When a free pair of neutral iron and ruthenium atoms (lowest electronic state found, relative to the separate atoms) is calculated with scalar-relativistic MP2 (remark: not checked against measurements), the E_int at R = 0.3 Å is 7449.7 eV, the E_int at R = 0.35 Å is 4993.6 eV, the E_int at R = 0.4 Å is 3475.5 eV, the E_int at R = 0.45 Å is 2479.9 eV, the E_int at R = 0.5 Å is 1817.1 eV and the E_int at R = 0.6 Å is 996.3 eV. We ran scalar-relativistic CCSD(T) on a free pair of neutral krypton and barium atoms (lowest electronic state found, relative to the separate atoms) (remark: not checked against measurements) and found that its E_int at R = 2.6 Å is 1.539 eV, its E_int at R = 2.8 Å is 0.835 eV, its E_int at R = 3 Å is 0.480 eV, its E_int at R = 3.25 Å is 0.269 eV, its E_int at R = 3.5 Å is 0.168 eV and its E_int at R = 3.75 Å is 0.109 eV. We ran scalar-relativistic r2SCAN on a free pair of neutral sulfur and manganese atoms (lowest electronic state found, relative to the separate atoms) (remark: not checked against measurements) and found that its E_int at R = 1.1 Å is 38.45 eV, its E_int at R = 1.2 Å is 23.82 eV, its E_int at R = 1.3 Å is 14.10 eV, its E_int at R = 1.4 Å is 7.477 eV, its E_int at R = 1.5 Å is 2.983 eV and its E_int at R = 1.6 Å is 0.011 eV. We ran scalar-relativistic LDA on an isolated pair of neutral C and N atoms (lowest electronic state found, relative to the separate atoms) (remark: not checked against measurements) and found that its E_int at R = 0.6 Å is 65.43 eV, its E_int at R = 0.7 Å is 28.26 eV, its E_int at R = 0.8 Å is 8.188 eV, its E_int at R = 0.9 Å is -2.315 eV and its E_int at R = 1 Å is -7.325 eV. We ran scalar-relativistic r2SCAN on a free pair of neutral neon and ruthenium atoms (lowest electronic state found, relative to the separate atoms) (remark: not checked against measurements) and found that its E_int at R = 1.8 Å is 2.572 eV, its E_int at R = 2 Å is 1.161 eV, its E_int at R = 2.2 Å is 0.550 eV, its E_int at R = 2.4 Å is 0.269 eV, its E_int at R = 2.6 Å is 0.132 eV and its E_int at R = 2.8 Å is 0.062 eV. When a free pair of neutral indium and barium atoms (lowest electronic state found, relative to the separate atoms) is calculated with scalar-relativistic PBE0 (remark: not checked against measurements), the E_int at R = 0.35 Å is 9804.2 eV, the E_int at R = 0.4 Å is 6859.8 eV, the E_int at R = 0.45 Å is 4933.3 eV, the E_int at R = 0.5 Å is 3635.2 eV, the E_int at R = 0.6 Å is 2025.6 eV and the E_int at R = 0.7 Å is 1196.7 eV. We ran scalar-relativistic LDA on an isolated pair of neutral Li and Zr atoms (lowest electronic state found, relative to the separate atoms) (remark: not checked against measurements) and found that its E_int at R = 0.8 Å is 68.26 eV, its E_int at R = 0.9 Å is 44.08 eV, its E_int at R = 1 Å is 28.32 eV, its E_int at R = 1.1 Å is 18.02 eV, its E_int at R = 1.2 Å is 11.37 eV and its E_int at R = 1.3 Å is 7.151 eV. We ran scalar-relativistic ωB97M-V on a free pair of neutral manganese and rhenium atoms (lowest electronic state found, relative to the separate atoms) (remark: not checked against measurements; lacks spin-orbit coupling, which matters here) and found that its E_int at R = 1 Å is 128.1 eV, its E_int at R = 1.1 Å is 75.34 eV, its E_int at R = 1.2 Å is 43.84 eV, its E_int at R = 1.3 Å is 25.23 eV, its E_int at R = 1.4 Å is 14.50 eV and its E_int at R = 1.5 Å is 8.392 eV. When an isolated pair of neutral B and Sr atoms (lowest electronic state found, relative to the separate atoms) is calculated with scalar-relativistic MP2 (remark: not checked against measurements), the E_int at R = 0.4 Å is 827.8 eV, the E_int at R = 0.45 Å is 601.8 eV, the E_int at R = 0.5 Å is 448.3 eV, the E_int at R = 0.6 Å is 266.2 eV, the E_int at R = 0.7 Å is 168.0 eV and the E_int at R = 0.8 Å is 107.7 eV. We ran scalar-relativistic Hartree-Fock on a free pair of neutral aluminum and iodine atoms (lowest electronic state found, relative to the separate atoms) (remark: not checked against measurements) and found that its E_int at R = 0.25 Å is 7390.3 eV, its E_int at R = 0.3 Å is 4933.8 eV, its E_int at R = 0.35 Å is 3430.0 eV, its E_int at R = 0.4 Å is 2422.6 eV, its E_int at R = 0.45 Å is 1756.8 eV and its E_int at R = 0.5 Å is 1309.7 eV. We ran scalar-relativistic PBE0 on a free pair of neutral zinc and selenium atoms (lowest electronic state found, relative to the separate atoms) (remark: not checked against measurements) and found that its E_int at R = 1.2 Å is 39.48 eV, its E_int at R = 1.3 Å is 24.61 eV, its E_int at R = 1.4 Å is 15.03 eV, its E_int at R = 1.5 Å is 8.787 eV, its E_int at R = 1.6 Å is 4.725 eV and its E_int at R = 1.8 Å is 0.505 eV. We ran scalar-relativistic PBE0 on a free pair of neutral boron and calcium atoms (lowest electronic state found, relative to the separate atoms) (remark: not checked against measurements) and found that its E_int at R = 0.8 Å is 68.46 eV, its E_int at R = 0.9 Å is 41.73 eV, its E_int at R = 1 Å is 25.92 eV, its E_int at R = 1.1 Å is 16.65 eV, its E_int at R = 1.2 Å is 11.17 eV and its E_int at R = 1.3 Å is 7.773 eV. We ran scalar-relativistic Hartree-Fock on a free pair of neutral argon and copper atoms (lowest electronic state found, relative to the separate atoms) (remark: not checked against measurements) and found that its E_int at R = 0.2 Å is 9827.1 eV, its E_int at R = 0.25 Å is 6103.9 eV, its E_int at R = 0.3 Å is 3930.2 eV, its E_int at R = 0.35 Å is 2637.8 eV, its E_int at R = 0.4 Å is 1849.5 eV and its E_int at R = 0.45 Å is 1348.8 eV. We ran scalar-relativistic CCSD(T) on a free pair of neutral zirconium and tin atoms (lowest electronic state found, relative to the separate atoms) (remark: not checked against measurements) and found that its E_int at R = 1 Å is 235.0 eV, its E_int at R = 1.1 Å is 156.1 eV, its E_int at R = 1.2 Å is 105.4 eV, its E_int at R = 1.3 Å is 71.55 eV, its E_int at R = 1.4 Å is 48.59 eV and its E_int at R = 1.5 Å is 32.67 eV. When a free pair of neutral silicon and niobium atoms (lowest electronic state found, relative to the separate atoms) is calculated with scalar-relativistic r2SCAN (remark: not checked against measurements), the E_int at R = 0.2 Å is 10557.5 eV, the E_int at R = 0.25 Å is 6473.8 eV, the E_int at R = 0.3 Å is 4222.0 eV, the E_int at R = 0.35 Å is 2912.9 eV, the E_int at R = 0.4 Å is 2099.7 eV and the E_int at R = 0.45 Å is 1534.9 eV. When a free pair of neutral strontium and xenon atoms (lowest electronic state found, relative to the separate atoms) is calculated with scalar-relativistic r2SCAN (remark: not checked against measurements), the E_int at R = 3.75 Å is 0.126 eV, the E_int at R = 4 Å is 0.077 eV and the E_int at R = 4.4 Å is 0.031 eV. We ran scalar-relativistic ωB97M-V on a free pair of neutral chlorine and xenon atoms (lowest electronic state found, relative to the separate atoms) (remark: not checked against measurements) and found that its E_int at R = 0.6 Å is 970.1 eV, its E_int at R = 0.7 Å is 587.3 eV, its E_int at R = 0.8 Å is 378.2 eV, its E_int at R = 0.9 Å is 255.6 eV, its E_int at R = 1 Å is 176.3 eV and its E_int at R = 1.1 Å is 122.7 eV. When a free pair of neutral selenium and cesium atoms (lowest electronic state found, relative to the separate atoms) is calculated with scalar-relativistic r2SCAN (remark: not checked against measurements), the E_int at R = 0.3 Å is 10864.8 eV, the E_int at R = 0.35 Å is 7400.1 eV, the E_int at R = 0.4 Å is 5122.4 eV, the E_int at R = 0.45 Å is 3616.2 eV, the E_int at R = 0.5 Å is 2646.0 eV and the E_int at R = 0.6 Å is 1521.3 eV. When an isolated pair of neutral Ni and Ta atoms (lowest electronic state found, relative to the separate atoms) is calculated with scalar-relativistic MP2 (remark: not checked against measurements; less sure, as one determinant describes the pair poorly), the E_int at R = 0.8 Å is 388.8 eV and the E_int at R = 0.9 Å is 222.0 eV. We ran scalar-relativistic LDA on a free pair of neutral arsenic and thallium atoms (lowest electronic state found, relative to the separate atoms) (remark: not checked against measurements; lacks spin-orbit coupling, which matters here) and found that its E_int at R = 1.8 Å is 3.442 eV, its E_int at R = 2 Å is -0.147 eV, its E_int at R = 2.2 Å is -1.546 eV and its E_int at R = 2.4 Å is -2.160 eV. When a free pair of neutral scandium and ruthenium atoms (lowest electronic state found, relative to the separate atoms) is calculated with scalar-relativistic CCSD(T) (remark: not checked against measurements; less sure, as one determinant describes the pair poorly), the E_int at R = 1.5 Å is 2.566 eV, the E_int at R = 1.6 Å is -0.737 eV and the E_int at R = 1.8 Å is -2.962 eV. When a free pair of neutral selenium and tantalum atoms (lowest electronic state found, relative to the separate atoms) is calculated with scalar-relativistic PBE0 (remark: not checked against measurements), the E_int at R = 0.8 Å is 499.0 eV and the E_int at R = 0.9 Å is 306.6 eV. When a free pair of neutral niobium and bismuth atoms (lowest electronic state found, relative to the separate atoms) is calculated with scalar-relativistic CCSD(T) (remark: not checked against measurements), the E_int at R = 0.5 Å is 3922.2 eV, the E_int at R = 0.6 Å is 2176.6 eV, the E_int at R = 0.7 Å is 1278.2 eV, the E_int at R = 0.8 Å is 765.6 eV, the E_int at R = 0.9 Å is 471.8 eV and the E_int at R = 1 Å is 301.3 eV. We ran scalar-relativistic MP2 on a free pair of neutral gallium and silver atoms (lowest electronic state found, relative to the separate atoms) (remark: not checked against measurements) and found that its E_int at R = 0.7 Å is 664.7 eV, its E_int at R = 0.8 Å is 407.3 eV, its E_int at R = 0.9 Å is 256.9 eV, its E_int at R = 1 Å is 163.7 eV, its E_int at R = 1.1 Å is 102.4 eV and its E_int at R = 1.2 Å is 63.59 eV.